Relaxed structures from a DFT study of Mg on Al's site at the Sb core of the 30° Shockley partial in AlSb (F-43m)

They can include metastable forms and reference structures, such as a clean host or a free molecule. Learned potentials proposed many of the starting structures, and made any amorphous part.

The defect in the dipole's cell (Al287MgSb288, charge -1), relaxed in r2SCAN:
576
Lattice="23.3494 -21.4254 1.0394 22.1577 21.4254 -0.9375 0 0 17.4789" pbc="T T T"
Sb 13.611 10.263 -0.408
Al 16.154 11.137 -0.267
Al 31.294 11.142 -0.327
Sb 18.726 6.681 -0.215
Sb 26.307 6.668 -0.179
Al 21.254 7.56 -0.18
Al 28.822 7.554 -0.237
Sb 21.228 10.236 -0.192
Sb 28.789 10.226 -0.24
Al 23.752 11.122 -0.186
Sb 16.183 13.819 -0.237
Al 18.723 14.701 -0.157
Al 26.273 14.689 -0.177
Al 18.782 4.004 -0.144
Al 26.379 3.996 -0.119
Sb 23.754 13.798 -0.146
Sb 18.792 17.377 -0.064
Sb 26.301 17.364 -0.095
Al 16.566 0.43 0.022
Al 23.996 0.432 0.041
Al 21.331 18.283 -0.037
Sb 14.143 -0.506 0.111
Al 14.152 -3.153 0.292
Al 29.269 -3.114 0.252
Sb 31.91 -7.552 0.418
Sb 34.464 -3.904 0.414
Al 11.688 -6.856 0.508
Al 34.443 -6.608 0.52
Sb 11.72 -4.232 0.523
Sb 9.138 -7.631 0.647
Al 6.647 -3.144 0.78
Al 37.026 -3.062 0.909
Sb 6.676 -0.452 0.923
Al 4.236 0.487 1.036
Sb 44.9 -0.461 1.165
Al 42.401 0.447 1.232
Sb 4.607 3.143 1.316
Sb 37.193 -0.402 1.366
Al 7.183 4.004 1.395
Sb 7.239 6.689 1.491
Al 37.578 4.08 1.617
Sb 37.619 6.741 1.657
Al 9.79 7.559 1.694
Sb 12.395 3.178 1.755
Sb 35.071 3.26 1.81
Al 32.585 7.62 1.806
Sb 32.568 10.279 1.834
Al 12.343 11.178 1.756
Al 14.921 4.027 1.925
Sb 14.92 6.706 1.859
Sb 30.092 6.679 1.939
Sb 17.433 10.258 1.932
Sb 10.439 -0.673 2.038
Al 30.156 4.004 2.004
Sb 22.52 6.667 2.014
Al 17.45 7.581 1.955
Al 25.04 7.552 2.006
Sb 25.008 10.225 1.996
Al 19.965 11.134 1.991
Al 27.526 11.108 1.953
Sb 19.98 13.811 2.031
Sb 27.515 13.777 1.989
Al 22.508 14.7 2.05
Sb 32.74 -0.449 2.119
Sb 20.066 3.109 2.063
Sb 27.65 3.108 2.069
Al 22.586 3.993 2.079
Sb 22.562 17.376 2.142
Al 25.087 18.282 2.118
Sb 25.303 -0.459 2.219
Al 20.22 0.439 2.246
Al 27.811 0.436 2.18
Sb 17.715 -0.449 2.297
Mg 12.899 0.518 2.334
Sb 20.401 -18.298 2.396
Al 22.921 -17.392 2.357
Sb 22.993 -14.716 2.441
Al 22.989 -6.688 2.45
Sb 22.927 -4.015 2.377
Al 17.866 -3.119 2.41
Al 25.448 -3.129 2.381
Al 17.973 -13.807 2.507
Al 25.522 -13.825 2.45
Sb 17.978 -11.138 2.537
Sb 25.547 -11.147 2.481
Al 28.08 -10.259 2.528
Al 20.494 -10.248 2.485
Sb 20.47 -7.576 2.469
Sb 28.072 -7.58 2.499
Sb 15.368 -4.027 2.511
Sb 30.563 -4.005 2.479
Al 33.09 -3.072 2.531
Al 15.42 -6.697 2.556
Al 30.604 -6.682 2.579
Al 10.38 -3.266 2.621
Al 35.055 0.721 2.618
Sb 33.162 -11.168 2.685
Al 12.936 -10.285 2.679
Sb 12.922 -7.626 2.717
Sb 35.715 -7.549 2.737
Al 7.867 -6.765 2.846
Sb 7.878 -4.109 2.913
Al 38.265 -6.697 2.978
Al 8.166 0.42 2.986
Sb 38.325 -4.018 3.069
Al 40.888 -3.142 3.169
Sb 3.08 -0.461 3.237
Al 0.589 0.456 3.301
Sb 41.151 -0.473 3.397
Al 38.654 0.401 3.502
Sb 8.503 3.063 3.555
Sb 38.802 3.102 3.751
Al 11.08 3.933 3.899
Sb 11.063 6.638 3.92
Al 36.366 7.611 3.863
Al 33.867 4.18 4.006
Sb 33.827 6.818 3.998
Al 13.604 7.557 4.019
Sb 13.61 10.255 3.967
Al 31.308 11.138 4.04
Al 28.829 7.566 4.129
Sb 28.795 10.237 4.128
Al 16.149 11.14 4.106
Sb 16.173 13.824 4.138
Sb 16.226 3.095 4.152
Sb 31.424 3.108 4.176
Al 18.761 3.987 4.224
Al 26.38 3.996 4.247
Sb 18.717 6.667 4.154
Sb 26.315 6.67 4.188
Al 21.246 7.554 4.192
Sb 21.227 10.232 4.177
Al 23.752 11.122 4.185
Sb 23.765 13.8 4.223
Al 18.714 14.701 4.218
Al 26.287 14.695 4.192
Al 31.519 0.413 4.329
Sb 23.87 3.107 4.271
Sb 18.772 17.377 4.319
Sb 26.341 17.374 4.273
Al 21.309 18.281 4.34
Sb 21.535 -0.455 4.416
Sb 29.019 -0.458 4.41
Al 24.036 0.436 4.394
Sb 24.165 -18.291 4.537
Al 26.704 -17.387 4.549
Al 16.393 0.422 4.477
Al 19.146 -17.401 4.597
Sb 26.782 -14.71 4.638
Al 21.732 -13.824 4.634
Sb 24.258 -7.58 4.643
Sb 19.148 -4.021 4.589
Sb 26.729 -4.022 4.588
Al 21.656 -3.126 4.554
Al 29.254 -3.12 4.629
Sb 19.214 -14.722 4.674
Al 29.324 -13.825 4.705
Sb 21.75 -11.147 4.667
Sb 29.359 -11.14 4.726
Al 16.72 -10.256 4.732
Al 24.274 -10.256 4.662
Sb 16.697 -7.589 4.724
Al 19.207 -6.691 4.657
Al 26.786 -6.696 4.67
Al 14.119 -3.163 4.725
Sb 13.915 -0.537 4.677
Sb 14.214 -11.161 4.831
Al 31.898 -10.244 4.845
Sb 31.915 -7.549 4.788
Sb 34.483 -3.902 4.779
Al 11.625 -6.69 4.884
Al 34.45 -6.607 4.887
Sb 11.592 -4.001 4.89
Sb 9.13 -7.623 5.016
Al 6.711 -3.16 5.141
Sb 6.973 -0.477 5.241
Al 35.116 0.72 5.233
Al 37.066 -3.096 5.258
Al 4.45 0.452 5.377
Sb 44.819 -0.462 5.562
Al 42.322 0.448 5.639
Sb 37.431 -0.47 5.715
Sb 4.641 3.126 5.676
Al 7.204 3.996 5.729
Sb 7.249 6.683 5.848
Al 37.605 4.082 5.956
Sb 37.628 6.743 6.026
Sb 35.115 3.236 6.134
Al 9.791 7.564 6.063
Al 12.342 11.179 6.126
Sb 12.395 3.027 6.192
Sb 14.893 6.657 6.232
Al 32.578 7.628 6.209
Sb 32.565 10.285 6.218
Al 14.935 3.967 6.314
Al 30.145 4.008 6.341
Sb 30.086 6.683 6.308
Al 17.431 7.552 6.323
Sb 17.423 10.235 6.298
Al 27.529 11.11 6.324
Sb 20.073 3.111 6.425
Sb 27.641 3.109 6.438
Al 22.593 3.996 6.445
Sb 22.525 6.67 6.382
Al 25.046 7.554 6.372
Sb 25.011 10.227 6.365
Al 19.958 11.121 6.358
Sb 19.98 13.799 6.396
Sb 27.517 13.78 6.365
Al 22.508 14.695 6.415
Sb 32.961 -0.388 6.471
Sb 22.568 17.372 6.501
Al 25.093 18.285 6.473
Sb 17.785 -0.461 6.609
Sb 25.27 -0.462 6.609
Al 20.273 0.442 6.587
Al 27.768 0.437 6.58
Al 22.909 -17.391 6.731
Sb 20.384 -18.298 6.77
Sb 22.987 -14.715 6.812
Al 25.515 -13.816 6.821
Sb 20.468 -7.577 6.845
Al 22.987 -6.69 6.823
Sb 22.925 -4.018 6.753
Sb 30.589 -3.983 6.842
Al 17.883 -3.132 6.769
Al 25.443 -3.131 6.754
Al 12.707 0.411 6.846
Al 17.979 -13.805 6.874
Sb 17.979 -11.136 6.91
Sb 25.547 -11.139 6.85
Al 28.082 -10.251 6.899
Al 20.494 -10.249 6.858
Sb 28.082 -7.57 6.868
Al 15.436 -6.735 6.925
Al 30.616 -6.666 6.946
Sb 15.396 -4.075 6.876
Al 33.121 -3.038 6.887
Al 12.935 -10.293 7.015
Sb 12.925 -7.635 7.011
Sb 33.162 -11.165 7.056
Sb 35.71 -7.548 7.111
Al 7.871 -6.765 7.224
Al 10.386 -3.281 7.196
Sb 7.871 -4.106 7.317
Al 38.258 -6.693 7.36
Sb 38.305 -4.012 7.467
Sb 3.124 -0.455 7.529
Al 40.866 -3.133 7.553
Al 0.627 0.457 7.616
Al 8.017 0.476 7.553
Sb 10.389 -0.664 7.824
Sb 41.056 -0.456 7.821
Sb 8.465 3.111 7.945
Al 38.551 0.475 7.963
Sb 38.785 3.149 8.136
Al 36.362 7.616 8.23
Al 11.064 3.918 8.302
Al 33.866 4.058 8.348
Sb 11.063 6.624 8.28
Sb 13.609 10.249 8.334
Sb 33.852 6.728 8.356
Al 13.603 7.552 8.389
Al 31.294 11.141 8.413
Sb 16.272 3.107 8.534
Sb 31.389 3.137 8.533
Sb 18.726 6.68 8.523
Al 28.823 7.555 8.502
Sb 21.227 10.236 8.547
Sb 28.79 10.227 8.5
Al 16.151 11.129 8.473
Sb 16.181 13.812 8.503
Al 31.607 0.475 8.614
Sb 23.867 3.105 8.644
Al 18.794 4.005 8.594
Al 26.38 3.997 8.619
Sb 26.308 6.669 8.56
Al 21.254 7.56 8.56
Al 23.752 11.122 8.554
Sb 23.756 13.798 8.594
Al 18.721 14.697 8.582
Al 26.275 14.689 8.562
Sb 26.303 17.364 8.645
Sb 29.1 -0.447 8.742
Sb 18.791 17.374 8.676
Al 21.33 18.281 8.703
Sb 21.502 -0.455 8.806
Al 16.582 0.45 8.794
Al 24.007 0.434 8.782
Sb 24.176 -18.291 8.896
Al 26.715 -17.39 8.904
Al 21.65 -3.126 8.927
Sb 14.13 -0.493 8.929
Al 19.146 -17.396 8.975
Sb 19.213 -14.719 9.046
Sb 26.784 -14.713 8.998
Al 21.732 -13.823 9.006
Sb 21.755 -11.147 9.036
Al 24.278 -10.254 9.033
Sb 24.266 -7.578 9.011
Al 19.199 -6.692 9.031
Al 26.793 -6.689 9.037
Sb 19.139 -4.019 8.966
Sb 26.742 -4.014 8.954
Al 29.269 -3.112 8.99
Al 29.328 -13.836 9.066
Sb 29.359 -11.149 9.093
Al 16.712 -10.266 9.109
Sb 16.689 -7.599 9.11
Al 14.151 -3.175 9.058
Sb 14.192 -11.141 9.201
Al 31.895 -10.247 9.215
Sb 31.908 -7.552 9.16
Al 11.69 -6.867 9.247
Sb 34.463 -3.904 9.154
Al 34.442 -6.609 9.26
Sb 11.716 -4.238 9.258
Sb 9.138 -7.631 9.386
Al 6.65 -3.151 9.516
Al 37.025 -3.063 9.648
Sb 6.704 -0.457 9.67
Al 4.254 0.483 9.781
Sb 44.899 -0.463 9.905
Al 42.4 0.446 9.971
Sb 37.192 -0.403 10.105
Sb 4.611 3.142 10.056
Al 7.184 4.008 10.127
Sb 7.238 6.69 10.229
Al 37.578 4.079 10.356
Sb 37.62 6.739 10.397
Al 9.791 7.547 10.432
Sb 35.07 3.26 10.549
Al 32.586 7.62 10.546
Al 12.342 11.173 10.494
Sb 12.436 3.071 10.556
Sb 14.907 6.679 10.601
Sb 32.569 10.28 10.574
Sb 10.441 -0.671 10.748
Al 14.966 3.997 10.685
Al 30.157 4.005 10.743
Sb 30.093 6.68 10.678
Al 17.443 7.564 10.695
Al 25.044 7.556 10.745
Sb 17.427 10.244 10.671
Sb 25.012 10.23 10.735
Al 19.961 11.127 10.73
Al 27.531 11.115 10.693
Sb 27.523 13.786 10.73
Sb 20.073 3.112 10.803
Sb 27.651 3.11 10.807
Al 22.594 3.997 10.818
Sb 22.523 6.67 10.754
Sb 19.978 13.805 10.77
Al 22.506 14.697 10.789
Sb 32.74 -0.448 10.858
Al 27.819 0.438 10.919
Sb 22.561 17.374 10.882
Al 25.087 18.281 10.858
Sb 17.739 -0.452 11.04
Sb 25.313 -0.459 10.958
Al 12.827 0.447 11.023
Al 20.243 0.443 10.987
Sb 20.4 -18.299 11.135
Al 22.921 -17.392 11.096
Sb 22.935 -4.018 11.117
Al 25.454 -3.129 11.12
Sb 22.991 -14.717 11.18
Al 17.975 -13.814 11.247
Al 25.519 -13.824 11.188
Sb 25.545 -11.146 11.22
Al 20.496 -10.253 11.225
Sb 20.476 -7.581 11.209
Sb 28.071 -7.579 11.237
Al 22.994 -6.69 11.189
Sb 30.562 -4.002 11.217
Al 17.881 -3.125 11.151
Sb 17.983 -11.147 11.278
Al 28.077 -10.258 11.265
Al 15.425 -6.711 11.3
Al 30.601 -6.678 11.317
Sb 15.382 -4.037 11.257
Al 33.09 -3.071 11.269
Sb 33.163 -11.177 11.422
Al 12.937 -10.288 11.419
Al 10.408 -3.284 11.372
Al 35.054 0.721 11.358
Sb 12.924 -7.627 11.459
Sb 35.714 -7.553 11.476
Al 7.877 -6.754 11.586
Al 38.264 -6.7 11.717
Sb 7.889 -4.091 11.652
Al 8.165 0.455 11.745
Sb 38.323 -4.02 11.808
Al 40.886 -3.144 11.908
Sb 3.082 -0.461 11.975
Al 0.59 0.456 12.038
Sb 41.148 -0.474 12.135
Al 38.652 0.401 12.241
Sb 8.502 3.085 12.299
Sb 38.801 3.101 12.49
Sb 11.071 6.618 12.648
Al 36.366 7.61 12.603
Al 11.086 3.908 12.682
Al 33.867 4.18 12.745
Sb 33.827 6.818 12.737
Sb 13.609 10.25 12.705
Al 13.607 7.551 12.763
Al 16.149 11.136 12.845
Al 31.31 11.142 12.78
Sb 16.251 3.108 12.914
Sb 31.424 3.109 12.916
Sb 18.72 6.672 12.896
Sb 26.318 6.673 12.927
Al 21.25 7.558 12.932
Al 28.832 7.569 12.868
Sb 21.229 10.235 12.916
Sb 28.798 10.24 12.868
Al 23.755 11.125 12.924
Sb 16.172 13.821 12.877
Al 26.29 14.698 12.932
Sb 23.874 3.109 13.012
Al 18.785 3.995 12.971
Al 26.384 3.999 12.986
Sb 23.767 13.803 12.962
Al 18.713 14.699 12.957
Sb 26.345 17.378 13.012
Al 24.05 0.438 13.132
Al 31.521 0.414 13.07
Sb 18.771 17.376 13.057
Al 21.308 18.28 13.078
Sb 21.553 -0.456 13.152
Sb 29.021 -0.456 13.152
Al 16.405 0.442 13.191
Sb 24.165 -18.291 13.275
Al 19.146 -17.402 13.337
Al 26.703 -17.387 13.288
Sb 19.156 -4.024 13.329
Sb 26.731 -4.022 13.329
Al 21.664 -3.127 13.292
Sb 13.873 -0.466 13.322
Sb 19.215 -14.724 13.416
Sb 26.779 -14.709 13.376
Al 21.732 -13.825 13.374
Al 29.32 -13.822 13.442
Sb 21.751 -11.148 13.408
Al 24.275 -10.256 13.403
Sb 24.26 -7.581 13.384
Al 19.213 -6.695 13.395
Al 26.787 -6.695 13.41
Al 14.104 -3.137 13.431
Al 29.255 -3.118 13.369
Sb 29.357 -11.137 13.463
Al 16.724 -10.264 13.471
Sb 16.705 -7.599 13.462
Sb 31.913 -7.545 13.523
Sb 34.482 -3.9 13.517
Sb 14.215 -11.162 13.571
Al 31.895 -10.238 13.575
Al 11.63 -6.69 13.627
Al 34.45 -6.606 13.624
Sb 11.593 -3.996 13.648
Sb 9.133 -7.617 13.757
Al 6.715 -3.153 13.885
Al 37.066 -3.095 13.997
Sb 6.977 -0.469 13.987
Al 35.115 0.721 13.973
Al 4.449 0.454 14.114
Sb 44.815 -0.463 14.296
Al 42.32 0.449 14.376
Sb 4.638 3.129 14.415
Sb 37.43 -0.47 14.454
Al 7.197 4.005 14.482
Sb 7.246 6.691 14.583
Al 37.605 4.082 14.696
Sb 37.629 6.742 14.767
Al 9.788 7.579 14.781
Sb 35.115 3.237 14.874
Al 32.578 7.63 14.949
Al 12.342 11.184 14.861
Sb 12.39 3.042 14.957
Sb 14.894 6.66 14.976
Sb 30.086 6.684 15.048
Sb 17.424 10.236 15.038
Sb 32.565 10.286 14.957
Al 14.936 3.971 15.07
Al 30.145 4.009 15.081
Sb 22.527 6.671 15.121
Al 17.432 7.554 15.066
Al 25.047 7.555 15.111
Sb 25.011 10.228 15.104
Al 19.959 11.122 15.098
Al 27.53 11.111 15.064
Sb 19.98 13.8 15.135
Sb 27.518 13.781 15.105
Sb 32.961 -0.388 15.212
Sb 20.08 3.113 15.173
Sb 27.641 3.11 15.179
Al 22.598 3.998 15.187
Al 22.508 14.696 15.153
Sb 22.568 17.373 15.239
Al 25.092 18.286 15.212
Sb 17.789 -0.459 15.322
Al 20.276 0.444 15.308
Al 27.769 0.437 15.322
Sb 25.272 -0.461 15.353
Sb 20.384 -18.298 15.509
Al 22.908 -17.391 15.47
Sb 22.925 -4.018 15.495
Al 17.879 -3.129 15.499
Al 25.444 -3.13 15.495
Sb 22.987 -14.714 15.552
Al 17.979 -13.805 15.615
Al 25.515 -13.816 15.561
Sb 25.548 -11.138 15.59
Al 28.082 -10.251 15.639
Al 20.495 -10.248 15.599
Sb 20.469 -7.577 15.587
Sb 28.082 -7.57 15.608
Al 15.434 -6.723 15.645
Al 22.988 -6.69 15.564
Sb 15.387 -4.06 15.585
Sb 30.589 -3.983 15.582
Al 33.122 -3.037 15.627
Al 12.678 0.417 15.579
Sb 17.98 -11.136 15.652
Al 30.616 -6.666 15.685
Sb 33.161 -11.155 15.781
Al 12.936 -10.29 15.754
Sb 12.927 -7.632 15.753
Sb 35.711 -7.544 15.847
Al 7.871 -6.762 15.966
Al 10.379 -3.265 15.954
Al 38.259 -6.691 16.098
Sb 7.869 -4.104 16.061
Sb 38.306 -4.011 16.206
Al 40.866 -3.132 16.291
Sb 3.114 -0.453 16.261
Al 8.017 0.486 16.304
Al 0.621 0.459 16.35
Sb 10.373 -0.661 16.595
Sb 41.057 -0.456 16.56
Al 38.552 0.476 16.703
Sb 8.465 3.124 16.686
Sb 38.785 3.15 16.876
Al 11.051 3.993 17.042
Sb 11.052 6.679 16.996
Al 36.362 7.617 16.969
Al 33.866 4.059 17.088
Sb 33.852 6.729 17.095
Al 13.603 7.569 17.13
Sb 16.265 3.101 17.283
Sb 31.389 3.136 17.273
Al 31.606 0.474 17.355
Sb 23.866 3.105 17.386
Sb 21.487 -0.453 17.542
Sb 29.098 -0.448 17.485
Sb 24.174 -18.29 17.635
Al 26.712 -17.388 17.645
Al 19.146 -17.395 17.716
Sb 26.786 -14.711 17.737
Al 21.732 -13.822 17.747
Sb 19.129 -4.014 17.703
Sb 26.741 -4.014 17.695
Al 21.641 -3.124 17.664
Sb 19.214 -14.717 17.788
Al 29.33 -13.835 17.808
Sb 21.755 -11.145 17.778
Sb 29.36 -11.148 17.832
Al 16.709 -10.255 17.845
Al 24.279 -10.253 17.774
Sb 16.681 -7.585 17.84
Sb 24.266 -7.578 17.753
Al 19.193 -6.686 17.768
Al 26.793 -6.689 17.778
Sb 14.191 -11.139 17.941
Al 31.897 -10.247 17.95
